SrYAuS3 (space group #11) by PET-OMAD-S (machine-learned potential) => volume 22.7 Å³ per atom
Ge7Si (space group #1) by r2SCAN => calculated widest gap near the Fermi level 0.533 eV, calculated gap between filled and empty levels 0.533 eV
SrOsO3(001) surface (space group #12), 12.3 Å thick film by r2SCAN+rVV10 => surface energy 1.10 J/m²
CuInSn (space group F-43m), (110) surface, 13.4 Å film by GAM => calculated band gap 0.00 eV
In2O3 (indium sesquioxide) (space group #60), (010) face, 8.3 Å thick film by LDA => electron affinity 6.39 eV; vs experiment: In2O3 (Ia-3): electron affinity = 4.5 eV
Zn4SSeTe2 (space group Pmm2), neutral S vacancy, 32-atom cell, from the pure elements by MACE-MPA-0+D3(BJ) (machine-learned potential) => formation energy 3.80 eV
Cu2SnTe3 (space group Cm), Zn substituting for Cu, 1 in 10 by BEEF-vdW (remark: doubtful: it includes the strain energy of another functional's geometry) => substitution energy -0.31 eV
Sc2MnRh3(100) surface (space group #65), 4.4 Å thick film by PBEsol => magnetic moment 0.73 μB per atom
TaNb2W3C3 (space group P3m1), neutral Nb-on-Ta antisite, 36-atom cell by SG4 => density of states within about 0.4 eV of the Fermi level 0.365 states/eV per atom
MgTl2MnF6 (space group Fm-3m), Cl substituting for F, 1 in 18 by r2SCAN => net spin moment of the cell 15 μB, largest spin moment on one atom 4.458 μB
K2PdF4 (potassium tetrafluoropalladate(II)) (space group #12), (110) face, 15.0 Å thick film by MS1 => electron affinity 1.99 eV
MnSn2O2Cl2 (space group #12), 2D sheet, 1 monolayer by r2SCAN+rVV10 (remark: not the ground state) => formation energy -1.50 eV per atom
K2IrCl2Br4 (space group C2/m), (110) surface, 11.5 Å film by HSE06 => largest spin moment on one atom 0.673 μB
Ba2Cu3O5(100) surface (space group #65), 5.9 Å thick film by r2SCAN => work function 3.52 eV
wurtzite magnesium telluride (space group #186), mercury on the magnesium site (HgMg), substituted fraction x = 1/18 by PBEsol => substitution energy 1.45 eV
HfPtSi (space group #62), bismuth on the hafnium site (BiHf), substituted fraction x = 1/8 by r2SCAN => substitution energy 4.89 eV
LaFeAl2O6 (space group #146), neutral aluminum vacancy (VAl) (site 1 of 2), 40-site supercell by r2SCAN (remark: not the ground state) => net spin moment of the cell 17 μB, largest spin moment on one atom 3.746 μB
ZrPd6In (space group #123) by PBEsol (remark: doubtful: the average over energy may be far from the value at the Fermi level itself, and can even change the other way) => density of states within about 0.4 eV of the Fermi level 0.459 states/eV per atom
Fe6SiGe2 (space group #189) by PET-OMat-S (machine-learned potential) => shear modulus (Hill average) 50.46 GPa, Young's modulus (Hill average) 135.4 GPa, elastic constant C11 224.3 GPa, elastic constant C12 127.9 GPa, elastic constant C13 108.9 GPa, elastic constant C33 165.3 GPa
BiSeBr (space group P63mc), sheet, 4 layers by HSE06+D3 => cleavage energy 0.20 J/m²
zinc-blende boron phosphide(110) surface, 9.6 Å thick film by LDA => electron affinity 5.37 eV
Hf4NiGe(100) surface (space group #97), 9.7 Å thick film by HSE06 => work function 2.94 eV
Te4O9 (space group #148), iodine on the tellurium site (ITe) (6-fold site), substituted fraction x = 1/8 by r2SCAN+D3(BJ) => substitution energy 3.72 eV
V2WFe (space group #225), niobium on the vanadium site (Nb_V), substituted fraction x = 1/16 by r2SCAN-L => density of states within about 0.4 eV of the Fermi level 0.791 states/eV per atom
Cd3ZnSn2O8 (space group #44), aluminum on the tin site (AlSn), substituted fraction x = 1/4 by HSE12s (remark: doubtful) => net spin moment of the cell 1 μB
Na2SnF6 (sodium hexafluorostannate) (space group #162), neutral fluorine vacancy (VF), 27-site supercell by r2SCAN => net spin moment of the cell 1 μB, largest spin moment on one atom 0.152 μB
Hf3Si2(101) surface (space group #127), 8.0 Å thick film by PBEsol => work function 3.82 eV
ZnSbN (space group #8), aluminum on the zinc site (AlZn) (site 2 of 2), substituted fraction x = 1/10 by HSE06+D3(BJ) (remark: doubtful: the average over energy may be far from the value at the Fermi level itself, and can even change the other way) => density of states within about 0.4 eV of the Fermi level 0.142 states/eV per atom
coloradoite (mercuric telluride), arsenic on the tellurium site (AsTe), doped with 6.25% arsenic by r2SCAN => lattice constant a 6.535 Å, mean distance from the doped site to its 4 nearest neighbours 2.576 Å, change in volume per atom -1.732 %
NbW2S4Te2 (space group P1), neutral Te vacancy (site 2 of 2), 36-atom cell by HSE06 => density of states within about 0.4 eV of the Fermi level 0.276 states/eV per atom
LiAgSO4(100) surface (space group #82), 12.7 Å thick film by MS0 => ionization energy 6.84 eV
HfCo6Ga5 (space group #65) by HSE06 => density of states within about 0.4 eV of the Fermi level 0.351 states/eV per atom, spin polarisation near the Fermi level -29.48 %, largest spin moment on one atom 1.236 μB